- RbAuH2F8 (space group C2/m): r²SCAN+rVV10 calculated min. direct gap (incl. SOC) 2.70 eV
- ordered Hg0.5Zn0.5S (space group I-42d): r2SCAN calculated min. direct gap (incl. SOC) 0.97 eV
- ordered Mg0.5Hg0.5Cl2 (space group C2/m): r²SCAN+rVV10 calculated min. direct gap (incl. SOC) 2.90 eV
- Cs2CaGeI6 (space group P4/mmm): r²SCAN+rVV10 calculated min. direct gap (incl. SOC) 1.09 eV
- Na2CaHfS4 (space group P2/m): r2SCAN calculated min. direct gap (incl. SOC) 1.61 eV
- C16H12O4Sn (space group P-42_1c): r²SCAN+rVV10 calculated min. direct gap (incl. SOC) 4.06 eV
- CsScThSe5 (space group Cmcm): r²SCAN+rVV10 calculated min. direct gap (incl. SOC) 1.70 eV
- (H3O)2HfF6 (space group P-3m1): r²SCAN+rVV10 calculated min. direct gap (incl. SOC) 8.03 eV
- K2Hg(BrO3)2(NO3)2 (space group Pnnm): r2SCAN calculated min. direct gap (incl. SOC) 2.86 eV
- K2HgS2 (space group Pbcm): r²SCAN+rVV10 calculated min. direct gap (incl. SOC) 2.49 eV
- Tl2Zr3OF12 (space group R-3m): r2SCAN calculated min. direct gap (incl. SOC) 4.80 eV
- Tl3Sr2PaS6 (space group C2/m): r²SCAN+rVV10 calculated min. direct gap (incl. SOC) 1.69 eV
- Sr2SnSbP (space group P2_1/m): r²SCAN+rVV10 calculated min. direct gap (incl. SOC) 0.99 eV
- Cs2HgGeTe4 (space group I-42m): r²SCAN+rVV10 calculated min. direct gap (incl. SOC) 1.08 eV
- CaSn5Te6 (space group C2/m): r²SCAN+rVV10 calculated min. direct gap (incl. SOC) 0.33 eV
- Cs2PbHgF6 (space group Fm-3m): r2SCAN calculated min. direct gap (incl. SOC) 3.17 eV